DFT results

Within PET-MAD-S 1.6 (machine-learned potential), Na3Li3CdBr8 [C2/m] is found to have a volume of 25 Å³ per atom.
PbBi [C2/m] was studied in DFT (PBE), where its volume equals 35 Å³ per atom.
Within DFT (PBEsol), InGa3Al2N6 [Cm] (+2% uniaxial strain along [010]) is found to have a longest distance from Al to its first shell of neighbours of 1.956 Å and a mean transverse strain of -0.513 %.
Hf5As5O2 [C2/m] was studied in SevenNet-0 (machine-learned potential), where its bulk modulus equals 120 GPa.
Within PET-MAD-S 1.6+D3(BJ) (machine-learned potential), Sr2InSbN4 [C2/m] is found to have a volume of 14 Å³ per atom.
Within DFT (PBE), silver(I) iodate (AgIO3) [P63] is found to have an energy of formation of -0.1 eV per atom. When AgIO3 (Pca21) is measured, the formation enthalpy is -40.9 kcal/mol (298 K).
AsTaO4 [Pnna] was studied in HSE06@PBE, where its calculated smallest direct gap equals 4.391 eV.
Within DFT (r2SCAN), VNb2TaO8 [Cmm2] (-1.5% biaxial strain in the (001) plane) is found to have a net moment of 0.3 μB per atom.
Within PET-MAD-S 1.6 (machine-learned potential), Mo5Ge3 [I4/mcm] (-1.6% biaxial strain in the (001) plane) is found to have a volume of 15 Å³ per atom.
Within DFT (PBEsol), tritantalum pentanitride (Ta3N5) [Imm2] (+3% biaxial strain in the (001) plane) is found to have a mean electron mass of 0.41 electron masses.
Within MACE-MPA-0 (machine-learned potential), AuSbSSe [R3m] (at 2 GPa) is found to have a volume of 28 Å³ per atom.
copper (Cu) (at 9 GPa) was studied in GFN1-xTB (tight binding), where its enthalpy relative to the hcp structure equals -2.500 meV/atom.
A sheet of FeInO2Cl2 was studied in DFT (PBEsol) (remark: doubtful), where its work function equals 6.6 eV.
Cd2Hg2S3Se [Pmm2] was studied in PET-MAD-S 1.6+D3(BJ) (machine-learned potential), where its lowest optical phonon at the zone centre (negative if imaginary) equals 18.19 cm⁻¹.
Rb2InGaSe4 [I-42m] was studied in DFT (PBEsol), where its density equals 4.877 g/cm³, its mean distance to the nearest neighbour equals 2.711 Å, its lattice constant a equals 8.213 Å, its lattice constant c equals 6.777 Å and its mean distance from the Rb site to its 10 nearest neighbours equals 3.489 Å.
Ba2ZrPbO6 [P4/mmm] was studied in HSEsol, where its calculated smallest direct gap equals 1.783 eV.